Simulation summary

crystal; case; theory; remark; electron-impact TICS at 100 eV [Å²]; electron-impact TICS at 200 eV [Å²]; electron-impact TICS at 500 eV [Å²]; electron-impact TICS at 1000 eV [Å²]
gaseous SO(OH)2; name: sulfurous acid; binary-encounter-Bethe (BEB) theory on G0W0 levels//ωB97X-D3(BJ); not checked against measurements; 8.23; 7.03; 4.37; 2.71
gaseous TaMeCl4; name: tetrachloro(methyl)tantalum; binary-encounter-Bethe (BEB) theory on G0W0 levels//ωB97X-D3(BJ); not checked against measurements; 20.4; 15.8; 9.05; 5.43
gaseous SeO(OH)2; name: dihydroxooxoselenium; binary-encounter-Bethe (BEB) theory on G0W0 levels//ωB97X-D3(BJ); not checked against measurements; 8.87; 7.50; 4.62; 2.86
gaseous RuF2(OH); name: difluoro(hydroxo)ruthenium; binary-encounter-Bethe (BEB) theory on G0W0 levels//ωB97X-D3(BJ); not checked against measurements; 9.79; 8.64; 5.55; 3.49